## Ca4Ir (space group Pm-3m), Fe substituting for Ir, 1 in 8
vdW-DF2 results
remark: doubtful: it includes the strain energy of another functional's geometry
substitution energy E_sub: 2.52 eV